- TaV2W3Mo6 in Cmmm: r2SCAN meta-GGA formation energy -0.1 eV/atom
- triclinic C14H10N2O4PtS4 in P-1: r2SCAN+rVV10 formation energy -0.2 eV/atom
- orthorhombic Bi2Sn2Y5 in Cmce: r2SCAN+rVV10 formation energy -1.0 eV/atom
- monoclinic ULiSiO5 in C2/c: r2SCAN+U formation energy -3.1 eV/atom
- monoclinic VTlI3 in C2/c: r2SCAN+U+rVV10 formation energy -0.7 eV/atom
- tetragonal WZrMgO6 in P4_2nm: r2SCAN meta-GGA formation energy -2.9 eV/atom
- Pd2AuGa8 in C2/m: r2SCAN meta-GGA formation energy -0.2 eV/atom
- hexagonal Ni6MoHf in P-6m2: r2SCAN meta-GGA formation energy -0.2 eV/atom
- rhombohedral Al8Sc3Y in R3m: r2SCAN meta-GGA formation energy -0.5 eV/atom
- monoclinic Np2CeK3Se6 in C2/m: r2SCAN+rVV10 formation energy -1.9 eV/atom
- orthorhombic AuAgBa2 in Amm2: r2SCAN meta-GGA formation energy -0.5 eV/atom
- Li2NiGe3O8 in P4332: r2SCAN+U formation energy -2.0 eV/atom
- monoclinic Ga3Pd9Ca2 in C2/c: r2SCAN meta-GGA formation energy -0.7 eV/atom
- monoclinic MnWP in P2_1/m: r2SCAN meta-GGA formation energy -0.3 eV/atom
- Cu3ZnCr4O12 in Im-3: r2SCAN+U formation energy -1.6 eV/atom
- monoclinic HfNp2Tl2S6 in C2/m: r2SCAN+rVV10 formation energy -1.6 eV/atom